DFT results

With HSE, we obtain for a nitrogen–tin defect pair (N_{O}–Sn_{Ga}) in β-Ga2O3 (#12) (spin-1/2 complex with net charge +1 and nearly Cs symmetry, on the gallium and oxygen sites with 6 O and 3 Ga neighbors at mean distances of 2.00 and 1.87 Å respectively) a sum of Ga atomic spin populations of -0.01 electrons, a sum of N atomic spin populations of 0.88 electrons, a sum of O atomic spin populations of 0.13 electrons and a sum of Sn atomic spin populations of 0.00 electrons.
With HSE, we obtain for a gallium–nitrogen defect pair (Ga_{In}–N_{O}) in c-In2O3 (q = 0, S = 1/2, 6-fold coordinated In site with a mean O–In distance of 2.19 Å, approximate C1 symmetry) a sum of Ga atomic spin populations of -0.01 electrons, a sum of In atomic spin populations of 0.00 electrons, a sum of N atomic spin populations of 0.84 electrons and a sum of O atomic spin populations of 0.17 electrons.